Computed values

[the study of a defect in HSE06 (with r2SCAN's lattice and size correction)] CaGeN2 (I-42d), Te on N's site: HSE06 tellurium donor ionization energy = 0.81 eV, HSE06 acceptor ionisation energy of the defect, measured from the top of the valence band = 3.24 eV, distance of the deepest charge transition level from the closer band edge, calculated with HSE06 = 0.81 eV